Calculated properties

When GaIn2Pd3Rh3Zn3 in Cmm2 is calculated with DFT-r2SCAN, the volume is 14.8 Å³ per atom.

We ran DFT (LDA) on D022 Ni3V ((001)-plane biaxial strain: +1.5%, cell clamped out of plane) and found that its density of states within about 0.2 eV of the Fermi level is 0.693 states/eV per atom and its mean Fermi velocity is 2.631 10⁵ m/s.

We ran DFT-PBEsol on O2Rb2Zn in I4/mmm and found that its elastic Debye temperature is 211.2 K.

We ran BEEF-vdW on Pt3Cd in P4/mmm (on the lattice of Pt3Au) and found that its density of states within about 0.2 eV of the Fermi level is 1.169 states/eV per atom and its mean Fermi velocity is 3.396 10⁵ m/s.

We ran N12 on AlGaPtRu in F-43m and found that its formation energy is -0.71 eV per atom.

We ran DFT-PBEsol on SeSiY2 in P4/mmm and found that its lowest optical phonon at the zone centre (negative if imaginary) is 98.86 cm⁻¹.

When Ca3PbF8 in Pm-3m is calculated with DFT-r2SCAN, the electron effective mass is 1.10 electron masses.

When NiRh in P4/mmm is calculated with DFT-r2SCAN, the lattice constant a is 2.632 Å, the lattice constant c is 3.510 Å, the density is 11.03 g/cm³ and the mean distance to the nearest neighbour is 2.558 Å.

We ran DFT-HSE06 on ordered Mg0.25Zn0.75S0.25Se0.75 in Pmm2 and found that its calculated smallest direct gap is 2.805 eV.

We ran PET-OMat-S (machine-learned potential) on Al4InN4Sb in R3m and found that its lowest optical phonon at the zone centre (negative if imaginary) is 20.65 cm⁻¹.

We ran DFT-PBEsol on BaPdZn2 in R-3m (+1.2% biaxial strain in the (0001) plane) (remark: without LO-TO splitting) and found that its highest zone-center phonon is 172 cm⁻¹.

We ran PET-OMat-S (machine-learned potential) on CuNZr2 in R-3m and found that its elastic constant C44 is 75.79 GPa, its Poisson's ratio (Hill average) is 0.293, its longitudinal speed of sound in a polycrystal is 5.577 km/s, its transverse speed of sound in a polycrystal is 3.016 km/s and its elastic Debye temperature is 402.0 K.